First-principles data

- amorphous Al2O3 with 7.2×10¹⁴ OH/cm², bis(ethylcyclopentadienyl)ruthenium adsorbed on a full inhibitor layer of (dimethylamino)trimethylsilane (bound by SiMe3(NMe2) + H* → SiC3H9* + C2H7N; 2.7 per nm²), A = 1.11 nm² per cell: transition-state theory on r²SCAN+rVV10 (remark: not checked against measurements; one patch of a glass that a learned potential made; the slab has a lower form; with estimated vibrations) Arrhenius activation energy for molecular desorption (250 °C) 0.65 eV, log10 of the pre-exponential factor for molecular desorption in s⁻¹ at 250 °C 18.2, log10(k_des/s⁻¹) for molecular desorption at 150 °C 10.5, log10(k_des/s⁻¹) for molecular desorption at 250 °C 12.0, log10(k_des/s⁻¹) for molecular desorption at 350 °C 13.0
- reaction Ru(EtCp)2* → Ru(cyclo[C(CHCH3)CHCHCHCH])(EtCp)* + H* on Ru(0001) precovered with 10.1 H per nm², in-plane cell area 1.59 nm²: rev-vdW-DF2 (remark: the search may have missed a lower arrangement of the layer) carbon-hydrogen distance in the activated complex (bond being broken) 1.45 Å, magnitude of the imaginary frequency at the transition state in the rigid-slab approximation 854 cm⁻¹, total net Bader charge of the adsorbed species in the TS geometry -0.04 e, zero-point vibrational energy correction to the forward reaction barrier -0.14 eV